Computed values

Task: estimate the r2SCAN+rVV10 result for an inhibitor layer of 1-hexene (bound by BuCHCH2 → C6H11* + ½ H2) on clean TiN(100) (1.78 nm² cell, 0.6 molecules per nm²) (remark: this layer may not form).
Answer: work function 2.91 eV

Task: estimate the r2SCAN+rVV10 result for a full inhibitor layer of octylphosphonic acid (bound by OctPO3H2 → PC8H18O3* + ½ H2) on bare Ru(0001) (1.57 nm² cell, 5.7 molecules per nm²) (remark: some protons have moved).
Answer: work function 2.75 eV

Q: What does r2SCAN+rVV10 give for a full inhibitor layer of pyridine (bound by pyridine → C5H4N* + ½ H2) on pristine cubic TaN(100), distorted (1.54 nm² cell, 5.2 molecules per nm²) (remark: its electronic state is in doubt; r2SCAN+rVV10's magnetism here may be an artefact)?
A: The work function is 2.23 eV.

Task: estimate the r2SCAN+rVV10 result for a full inhibitor layer of 1-hexene (bound by BuCHCH2 → BuCHCH2*) on bare molybdenum(110) (1.54 nm² cell, 3.3 molecules per nm²) (remark: another form of the layer is likelier).
Answer: work function 3.20 eV